DFT results

AlCa2LaN (Cmmm, orthorhombic) by PBEsol -> calculated bandgap 0.0 eV
Sb3Sc4Te (Cmmm, orthorhombic) by r2SCAN -> N(E) within ~0.4 eV of EF 0.351 states/eV per atom
chalcopyrite zinc silicon diarsenide, Cd_Zn, 1/8 substitution by r2SCAN -> calculated widest band gap in the vicinity of the Fermi level 1.403 eV, calculated gap between the highest occupied and lowest unoccupied levels 1.403 eV; vs measured: undoped ZnSiAs2 (chalcopyrite, I-42d): band gap = 1.7 eV (298 K)
BaGa2O4 (Fd-3m) by MS-B86bl -> average electron effective mass 0.30 m_e
cubic aluminium phosphide, substitutional vanadium impurity at the Al site, 1/27 substitution by RS-DDH -> M_tot per cell 2 μB, highest spin magnetic moment among all atomic sites 1.897 μB
ordered In0.5Ga0.5Se (P-6m2, hexagonal), neutral V_In (next to 1 In and 3 Se), vs. pure elements, 48 atoms/cell by PET-OMat-S+D3(BJ) (machine-learned potential) -> E_f 2.3 eV
Au3Cu6Zn2 (C2/m, monoclinic) by r2SCAN -> V/N 14 Å³/atom
RhSnZn (F-43m, cubic), neutral Rh_Zn, 24-atom simulation cell by HSE06 -> N(E) within ~0.4 eV of EF 0.438 states/eV per atom
ordered Cs0.4Na0.2Li0.4Br (C2/m, monoclinic) by HSE06 -> calculated bandgap 5.6 eV
Mg2SiO4 (dimagnesium silicate) (Cmc21, orthorhombic), Co_Mg (4-fold site), 1/12 substitution by HSE06 -> lattice parameter a 2.759 Å, b 9.390 Å, unit-cell edge length c 9.372 Å, relative change in mean atomic volume 0.311 %
CoNi2Al4 (C2/m), (100) surface, 8.8 Å film by vdW-DF3-opt2 -> N(E) within ~0.2 eV of EF 0.374 states/eV per atom
Ba3ZnN2O (P4/mmm), (110) surface, 14.4 Å film by WC -> E_vac − E_CBM 2.1 eV
Ir5Mn, (010) film, about 11 Å thick, with cobalt in place of the outermost iridium by PBEsol -> calculated bandgap 0.0 eV
Hf3Co (Cmcm) by SevenNet-l3i5 (machine-learned potential) -> V/N 19 Å³/atom
As2Sc3 (Pnma, orthorhombic), (0 1 0) facet, 3.9 Å thin film by r²SCAN+D3(BJ) -> workfunction 3.4 eV
Ge4La2Pd3Ru (P-4m2, tetragonal), neutral Ru_Pd (5-fold site), vs. pure elements, 30 atoms/cell by r²SCAN+SOC (remark: doubtful: it includes the strain energy of another functional's geometry) -> E_f 0.8 eV